Simulation summary

formula  space group  method  result
LaNi2Sn  Pnma  r²SCAN  mean Bader basin volume (La) 22.6 Å³; mean Bader basin volume (Ni) 16.6 Å³; mean Bader basin volume (Sn) 22.7 Å³
tetragonal ZrPdCu  I4mm, No. 107  r²SCAN  mean Bader basin volume (Zr) 13.4 Å³; mean Bader basin volume (Pd) 20.0 Å³; mean Bader basin volume (Cu) 15.5 Å³
trigonal CdCoPuO6  P-31c, No. 163  r2SCAN+U  mean Bader basin volume (Cd) 14.2 Å³; mean Bader basin volume (Co) 7.2 Å³; mean Bader basin volume (Pu) 13.1 Å³; mean Bader basin volume (O) 12.6 Å³
ZrTi3Sb4  R3  r²SCAN  mean Bader basin volume (Zr) 15.7 Å³; mean Bader basin volume (Ti) 12.6 Å³; mean Bader basin volume (Sb) 27.6 Å³
orthorhombic Mg8Pd2Pt  Immm, No. 71  r²SCAN  mean Bader basin volume (Mg) 7.1 Å³; mean Bader basin volume (Pd) 46.1 Å³; mean Bader basin volume (Pt) 52.0 Å³
ErAs  Fm-3m  r²SCAN  mean Bader basin volume (Er) 15.9 Å³; mean Bader basin volume (As) 31.6 Å³
tetragonal ScRu2Sn  P4/mmm, No. 123  r²SCAN  mean Bader basin volume (Sc) 9.6 Å³; mean Bader basin volume (Ru) 19.2 Å³; mean Bader basin volume (Sn) 16.6 Å³
Chevrel-phase MnMo6Se8  R-3, No. 148  r²SCAN  mean Bader basin volume (Mn) 15.3 Å³; mean Bader basin volume (Mo) 14.0 Å³; mean Bader basin volume (Se) 26.1 Å³
monoclinic NaMn3Br8  C2/m, No. 12  r2SCAN+U+rVV10  mean Bader basin volume (Na) 8.5 Å³; mean Bader basin volume (Mn) 11.9 Å³; mean Bader basin volume (Br) 34.8 Å³
tetragonal NbMo7  P4/mmm, No. 123  r²SCAN  mean Bader basin volume (Nb) 14.2 Å³; mean Bader basin volume (Mo) 16.1 Å³
orthorhombic KNiBr3  Pnma, No. 62  r2SCAN+U+rVV10  mean Bader basin volume (K) 20.4 Å³; mean Bader basin volume (Ni) 11.4 Å³; mean Bader basin volume (Br) 32.7 Å³
orthorhombic Ba2OIF  Cmme, No. 67  r2SCAN+rVV10  mean Bader basin volume (Ba) 27.1 Å³; mean Bader basin volume (O) 17.0 Å³; mean Bader basin volume (I) 52.4 Å³; mean Bader basin volume (F) 16.0 Å³
hexagonal Ta4AlGeC2  P-6m2, No. 187  r²SCAN  mean Bader basin volume (Ta) 14.0 Å³; mean Bader basin volume (Al) 17.0 Å³; mean Bader basin volume (Ge) 18.5 Å³; mean Bader basin volume (C) 11.1 Å³
Cd(HF)(AsF6)2  P21/c  r²SCAN  mean Bader basin volume (Cd) 13.2 Å³; mean Bader basin volume (As) 5.0 Å³; mean Bader basin volume (H) 1.3 Å³; mean Bader basin volume (F) 14.4 Å³
tetragonal V5WRu2  I4/mmm, No. 139  r²SCAN  mean Bader basin volume (V) 10.5 Å³; mean Bader basin volume (W) 19.7 Å³; mean Bader basin volume (Ru) 18.1 Å³
monoclinic La2MnGaO6  P2_1/c, No. 14  r2SCAN+U  mean Bader basin volume (La) 17.4 Å³; mean Bader basin volume (Mn) 7.6 Å³; mean Bader basin volume (Ga) 6.8 Å³; mean Bader basin volume (O) 11.9 Å³
trigonal BaLaPt2Sb2  P-3m1, No. 164  r2SCAN+rVV10  mean Bader basin volume (Ba) 27.4 Å³; mean Bader basin volume (La) 21.6 Å³; mean Bader basin volume (Pt) 28.4 Å³; mean Bader basin volume (Sb) 29.1 Å³
monoclinic LiZrO(PO4)  C2/c, No. 15  r²SCAN  mean Bader basin volume (Li) 3.5 Å³; mean Bader basin volume (Zr) 10.1 Å³; mean Bader basin volume (P) 2.8 Å³; mean Bader basin volume (O) 16.9 Å³
tetragonal Pd5CuP  P4/mmm, No. 123  r²SCAN  mean Bader basin volume (Pd) 15.6 Å³; mean Bader basin volume (Cu) 11.7 Å³; mean Bader basin volume (P) 11.9 Å³
triclinic TlRu(HF2)F4  P1, No. 1  r²SCAN  mean Bader basin volume (Tl) 30.8 Å³; mean Bader basin volume (Ru) 10.6 Å³; mean Bader basin volume (H) 0.8 Å³; mean Bader basin volume (F) 15.0 Å³
triclinic C2H6OSe  P-1, No. 2  r2SCAN+rVV10  mean Bader basin volume (C) 11.4 Å³; mean Bader basin volume (H) 5.9 Å³; mean Bader basin volume (O) 17.1 Å³; mean Bader basin volume (Se) 19.4 Å³
tetragonal SrMg2Ir2  I4/mmm, No. 139  r²SCAN  mean Bader basin volume (Sr) 18.7 Å³; mean Bader basin volume (Mg) 6.5 Å³; mean Bader basin volume (Ir) 37.0 Å³
monoclinic tin(IV) chloride  P2_1/c, No. 14  r2SCAN+rVV10  mean Bader basin volume (Sn) 16.0 Å³; mean Bader basin volume (Cl) 33.2 Å³
hexagonal ScZnSi  P6_3/mmc, No. 194  r²SCAN  mean Bader basin volume (Sc) 11.4 Å³; mean Bader basin volume (Zn) 16.1 Å³; mean Bader basin volume (Si) 22.0 Å³
tetragonal FeAgGa  P4/nmm, No. 129  r²SCAN  mean Bader basin volume (Fe) 11.8 Å³; mean Bader basin volume (Ag) 17.6 Å³; mean Bader basin volume (Ga) 14.1 Å³
monoclinic Ti6Co2N  P2_1/c, No. 14  r²SCAN  mean Bader basin volume (Ti) 12.0 Å³; mean Bader basin volume (Co) 22.0 Å³; mean Bader basin volume (N) 11.2 Å³
orthorhombic YAu2  Cmcm, No. 63  r²SCAN  mean Bader basin volume (Y) 14.8 Å³; mean Bader basin volume (Au) 24.5 Å³
Ba2PtSi  R3m  r2SCAN+rVV10  mean Bader basin volume (Ba) 46.8 Å³; mean Bader basin volume (Pt) 29.4 Å³; mean Bader basin volume (Si) 22.2 Å³
trigonal Nb2VSe2S4  P3m1, No. 156  r2SCAN+rVV10  mean Bader basin volume (Nb) 12.6 Å³; mean Bader basin volume (V) 9.9 Å³; mean Bader basin volume (Se) 27.1 Å³; mean Bader basin volume (S) 24.1 Å³
orthorhombic Ca3Pd4P4  Immm, No. 71  r²SCAN  mean Bader basin volume (Ca) 13.1 Å³; mean Bader basin volume (Pd) 20.0 Å³; mean Bader basin volume (P) 20.4 Å³
tetragonal Zn6Al  P4/nbm, No. 125  r²SCAN  mean Bader basin volume (Zn) 15.5 Å³; mean Bader basin volume (Al) 16.1 Å³
Sc2TiPtN  P4/mmm  r²SCAN  mean Bader basin volume (Sc) 10.3 Å³; mean Bader basin volume (Ti) 10.9 Å³; mean Bader basin volume (Pt) 33.4 Å³; mean Bader basin volume (N) 12.4 Å³